{"compound": "monoclinic GeIrS2", "space_group": "P21/c, #14", "method": "a learned potential, on a structure that the potential relaxed and DFT didn't", "V_MLIP (MLIP-relaxed geometry, not DFT-relaxed) [Å³ per atom]": 17.73, "formation energy from a machine-learning potential on its own relaxed structure without DFT relaxation [eV atom⁻¹]": -0.470, "MLIP energy above competing phases (MLIP-relaxed structure, no DFT relaxation) [meV per atom]": 69}
{"compound": "rhombohedral Co2Ge3Te3", "space_group": "R-3, #148", "method": "a learned potential, on a structure that the potential relaxed and DFT didn't", "V_MLIP (MLIP-relaxed geometry, not DFT-relaxed) [Å³ per atom]": 24.29, "formation energy from a machine-learning potential on its own relaxed structure without DFT relaxation [eV atom⁻¹]": 0.124, "MLIP energy above competing phases (MLIP-relaxed structure, no DFT relaxation) [meV per atom]": 367}
{"compound": "La2Ga2As", "space_group": "R-3m", "method": "a learned potential, on a structure that the potential relaxed and DFT didn't", "V_MLIP (MLIP-relaxed geometry, not DFT-relaxed) [Å³ per atom]": 25.62, "formation energy from a machine-learning potential on its own relaxed structure without DFT relaxation [eV atom⁻¹]": -1.165, "MLIP energy above competing phases (MLIP-relaxed structure, no DFT relaxation) [meV per atom]": 13}
{"compound": "rhombohedral Ga2MgAs2Te2S2", "space_group": "R-3m, #166", "method": "a learned potential, on a structure that the potential relaxed and DFT didn't", "V_MLIP (MLIP-relaxed geometry, not DFT-relaxed) [Å³ per atom]": 24.86, "formation energy from a machine-learning potential on its own relaxed structure without DFT relaxation [eV atom⁻¹]": -0.659, "MLIP energy above competing phases (MLIP-relaxed structure, no DFT relaxation) [meV per atom]": 47}
{"compound": "tetragonal K3IrB (potassium iridium boride)", "space_group": "P4/nmm, #129", "method": "a learned potential, on a structure that the potential relaxed and DFT didn't", "V_MLIP (MLIP-relaxed geometry, not DFT-relaxed) [Å³ per atom]": 39.34, "formation energy from a machine-learning potential on its own relaxed structure without DFT relaxation [eV atom⁻¹]": -0.053, "MLIP energy above competing phases (MLIP-relaxed structure, no DFT relaxation) [meV per atom]": 34}
{"compound": "trigonal Sc3Zn2B4 (scandium zinc boride)", "space_group": "P-3m1, #164", "method": "a learned potential, on a structure that the potential relaxed and DFT didn't", "V_MLIP (MLIP-relaxed geometry, not DFT-relaxed) [Å³ per atom]": 12.87, "formation energy from a machine-learning potential on its own relaxed structure without DFT relaxation [eV atom⁻¹]": -0.604, "MLIP energy above competing phases (MLIP-relaxed structure, no DFT relaxation) [meV per atom]": 104}
{"compound": "tetragonal NaHg2GaTe4 (sodium mercury gallium telluride)", "space_group": "I-42m, #121", "method": "a learned potential, on a structure that the potential relaxed and DFT didn't", "V_MLIP (MLIP-relaxed geometry, not DFT-relaxed) [Å³ per atom]": 33.39, "formation energy from a machine-learning potential on its own relaxed structure without DFT relaxation [eV atom⁻¹]": -0.427, "MLIP energy above competing phases (MLIP-relaxed structure, no DFT relaxation) [meV per atom]": 36}
{"compound": "orthorhombic VBrF2", "space_group": "Cmcm, #63", "method": "a learned potential, on a structure that the potential relaxed and DFT didn't", "V_MLIP (MLIP-relaxed geometry, not DFT-relaxed) [Å³ per atom]": 17.97, "formation energy from a machine-learning potential on its own relaxed structure without DFT relaxation [eV atom⁻¹]": -2.422, "MLIP energy above competing phases (MLIP-relaxed structure, no DFT relaxation) [meV per atom]": 43}